Calculated properties

Crystal	Symmetry	Theory	ΔEf [eV atom⁻¹]
Sn3In5Pt4Rh2	Pm, no. 6	HSE06	-0.53